Sn6Fe6Lu (space group No. 191) / r²SCAN / average atomic basin volume of lutetium from Bader analysis 15.1 Å^3 / average atomic basin volume of iron from Bader analysis 13.5 Å^3 / average atomic basin volume of tin from Bader analysis 21.5 Å^3